DFT results

Crystal; Space group; System; Method; Result; measured
wurtzite ZnS; P63mc; +1.2% uniaxial strain along [11-20]; r2SCAN; "lattice parameter a 3.802 Å; c 6.230 Å; crystallographic density Dx 4.115 g cm⁻³; nearest-neighbor distance averaged over all atoms 2.335 Å; minimum first-shell distance around S 2.335 Å; longest S bond length in the first coordination shell 2.339 Å"; "unstrained ZnS (wurtzite 2H, P63mc): density = 4.09 g/cm³ (X-ray density); unstrained ZnS (wurtzite, P63mc): a = 3.819, c = 6.247 Å"
CaAg2SiSeS3; P1; -; r2SCAN; "direction-averaged hole mass mh (harmonic mean) 0.393 m0; maximum zone-centre phonon frequency ω_max of the modelled cell 511.2 cm⁻¹; energy relative to the composition-weighted average of CaAg2SiSe4 and CaAg2SiS4 in their I222 forms 1.850 meV per atom"; -